Calculated properties

When Gd3(BO3)2(OH)3 in Cc is calculated with r2SCAN, the formation energy is -2.78 eV per atom.

When LiCu2Zn2 in I4/mmm is calculated with r2SCAN, the magnetic moment is 0.00 μB per atom.